Calculated properties

La2PdAuAg4 (P1), P1 ordering, 33% unlike pairs by r2SCAN => ρ_calc 9.726 g cm⁻³, mean nearest-neighbour distance 2.910 Å, a 8.090 Å, unit-cell parameter b 8.127 Å, c lattice constant 9.245 Å
Mn2Ag5Ga (Pbam) by r2SCAN (remark: not the ground state) => ρ_calc 8.872 g cm⁻³, mean nearest-neighbour distance 2.791 Å, a 5.699 Å, unit-cell parameter b 11.35 Å, c lattice constant 4.159 Å, average Ag-site bond length (12 nearest neighbors) 2.884 Å
V3Hf3GeSi2 (P-62m) by r2SCAN => ρ_calc 9.049 g cm⁻³, mean nearest-neighbour distance 2.642 Å, a 7.111 Å, c lattice constant 3.424 Å, average V-site bond length (11 nearest neighbors) 2.908 Å
NOCl (Tilden's reagent) (Pnma) by rVV10 => ρ_calc 2.037 g cm⁻³, mean nearest-neighbour distance 1.588 Å, a 5.136 Å, c lattice constant 11.59 Å
Cu2PtNiAl4 (Pmmm) by r2SCAN => ρ_calc 7.796 g cm⁻³, mean nearest-neighbour distance 2.545 Å
Ni5GaAs (P4/mmm) by r2SCAN => ρ_calc 8.732 g cm⁻³, mean nearest-neighbour distance 2.371 Å, a 3.628 Å, c lattice constant 6.330 Å, average Ga-site bond length (12 nearest neighbors) 2.520 Å
Y2O (P-3m1) by r2SCAN => ρ_calc 5.208 g cm⁻³, mean nearest-neighbour distance 2.434 Å, a 3.542 Å, c lattice constant 5.687 Å, average Y-site bond length (3 nearest neighbors) 2.434 Å
Al3As2Sb (P-3m1) by r2SCAN => ρ_calc 4.894 g cm⁻³, mean nearest-neighbour distance 2.653 Å, a 3.766 Å, c lattice constant 9.736 Å, average Al-site bond length (6 nearest neighbors) 2.719 Å
BiInTe3 (R3m) by HSE06+D3 => ρ_calc 7.131 g cm⁻³, mean nearest-neighbour distance 2.988 Å, a 4.309 Å, c lattice constant 30.70 Å, average Te-site bond length (first coordination sphere) 3.071 Å
Ag2Ga2S3Se (R3m) by r²SCAN+D3(BJ) => ρ_calc 4.695 g cm⁻³, mean nearest-neighbour distance 2.375 Å, a 3.850 Å, c lattice constant 43.84 Å, average Ag-site bond length (4 nearest neighbors) 2.451 Å
NbPd (P2/m) by r2SCAN => ρ_calc 10.27 g cm⁻³, mean nearest-neighbour distance 2.790 Å, a 5.007 Å, unit-cell parameter b 2.799 Å, c lattice constant 7.046 Å, conventional-cell β 101.7 degrees
TaPt6Ga (P4/mmm) by r2SCAN => ρ_calc 19.19 g cm⁻³, mean nearest-neighbour distance 2.773 Å, a 3.954 Å, c lattice constant 7.864 Å, average Ta-site bond length (12 nearest neighbors) 2.776 Å
TaMo4S6Se4 (P3m1) by r²SCAN+rVV10 => ρ_calc 6.191 g cm⁻³, mean nearest-neighbour distance 2.471 Å, a 3.300 Å, c lattice constant 30.51 Å, average Mo-site bond length (6 nearest neighbors) 2.473 Å
TiMn2Ga (P4/mmm) by PBEsol (remark: doubtful) => ρ_calc 7.487 g cm⁻³, mean nearest-neighbour distance 2.546 Å, a 4.007 Å, c lattice constant 3.143 Å, average Ga-site bond length (8 nearest neighbors) 2.546 Å
Mg4Hg3S6Se (R3m) by r2SCAN => ρ_calc 4.683 g cm⁻³, mean nearest-neighbour distance 2.485 Å, a 4.118 Å, c lattice constant 70.28 Å, average Mg-site bond length (4 nearest neighbors) 2.485 Å
LuOBiS2 (P4/nmm) by rev-vdW-DF2 => ρ_calc 7.353 g cm⁻³, mean nearest-neighbour distance 2.460 Å, a 3.868 Å, c lattice constant 14.01 Å, average Lu-site bond length (4 nearest neighbors) 2.218 Å
LaNiO6Br (P312) by HSE06 (remark: not the ground state; doubtful: two programs disagree under PBEsol) => ρ_calc 5.483 g cm⁻³, mean nearest-neighbour distance 1.873 Å, c lattice constant 5.084 Å, average Br-site bond length (6 nearest neighbors) 1.771 Å
CsMoSeO6 (P312) by r2SCAN => ρ_calc 4.377 g cm⁻³, mean nearest-neighbour distance 2.009 Å, a 5.148 Å, c lattice constant 6.675 Å, average Se-site bond length (6 nearest neighbors) 1.867 Å
Rb2Si3Te5 (C2/m) by r2SCAN => ρ_calc 4.213 g cm⁻³, mean nearest-neighbour distance 2.853 Å, a 16.94 Å, unit-cell parameter b 4.256 Å, c lattice constant 11.15 Å, conventional-cell β 118.9 degrees
W2CoPt2Si4 (P3m1) by r2SCAN => ρ_calc 10.89 g cm⁻³, mean nearest-neighbour distance 2.406 Å, a 3.830 Å, c lattice constant 11.15 Å, average Pt-site bond length (first coordination sphere) 2.584 Å
FeMnS3 (P21/m) by PBEsol => ρ_calc 4.849 g cm⁻³, mean nearest-neighbour distance 2.232 Å, a 5.688 Å, unit-cell parameter b 3.233 Å, c lattice constant 7.870 Å, conventional-cell β 101.7 degrees
Ni2CuSn (Fm-3m), +3% uniaxial strain along [110] by r2SCAN => ρ_calc 9.581 g cm⁻³, mean nearest-neighbour distance 2.562 Å, smallest first-neighbour distance of tin 2.564 Å, longest Sn bond length in the first coordination shell 2.572 Å, mean lateral strain ε_lat -1.241 %
Cd2BiSbO6 (R-3) by HSE06 => ρ_calc 7.872 g cm⁻³, mean nearest-neighbour distance 2.074 Å, a 5.763 Å, c lattice constant 14.34 Å, average Cd-site bond length (6 nearest neighbors) 2.414 Å
Cu4STe3 (P4mm) by r²SCAN+rVV10 => ρ_calc 6.610 g cm⁻³, mean nearest-neighbour distance 2.474 Å, a 3.772 Å, c lattice constant 11.81 Å, average Cu-site bond length (first coordination sphere) 2.559 Å
PbInN (P4/nmm) by r²SCAN+rVV10 => ρ_calc 9.249 g cm⁻³, mean nearest-neighbour distance 2.183 Å, a 3.899 Å, c lattice constant 7.938 Å, average Pb-site bond length (5 nearest neighbors) 2.671 Å
In4Al2Sb3As3 (P3m1) by r2SCAN => ρ_calc 5.119 g cm⁻³, mean nearest-neighbour distance 2.621 Å, a 4.369 Å, c lattice constant 21.65 Å, average Sb-site bond length (4 nearest neighbors) 2.757 Å
Rh2Ni (C2/m) by r2SCAN => ρ_calc 11.33 g cm⁻³, mean nearest-neighbour distance 2.610 Å, a 8.336 Å, unit-cell parameter b 3.716 Å, c lattice constant 5.272 Å, conventional-cell β 108.3 degrees
Pb5ZnSTe5 (P3m1) by r2SCAN => ρ_calc 6.028 g cm⁻³, mean nearest-neighbour distance 2.903 Å, a 4.372 Å, c lattice constant 29.48 Å, average Pb-site bond length (4 nearest neighbors) 3.138 Å
In2Al2P3Sb (Cm) by HSE06 => ρ_calc 4.166 g cm⁻³, mean nearest-neighbour distance 2.462 Å, a 13.64 Å, unit-cell parameter b 4.114 Å, c lattice constant 7.193 Å, conventional-cell β 100.2 degrees
Cr3Co (Cmcm) by PBEsol (remark: doubtful) => ρ_calc 8.046 g cm⁻³, mean nearest-neighbour distance 2.419 Å, a 5.590 Å, unit-cell parameter b 7.975 Å, c lattice constant 3.980 Å, average Co-site bond length (14 nearest neighbors) 2.593 Å
B2 CoAl (Pm-3m) by r2SCAN => ρ_calc 6.351 g cm⁻³, mean nearest-neighbour distance 2.444 Å, a 2.822 Å, average Co-site bond length (8 nearest neighbors) 2.444 Å; vs measured: density 6.04 g/cm³ (cubic, theoretical density), a = 2.85 Å (CsCl type)
Tl4Bi3Sb (I4/mmm) by PBEsol => ρ_calc 10.97 g cm⁻³, mean nearest-neighbour distance 3.341 Å, a 6.682 Å, c lattice constant 10.62 Å, average Tl-site bond length (12 nearest neighbors) 3.482 Å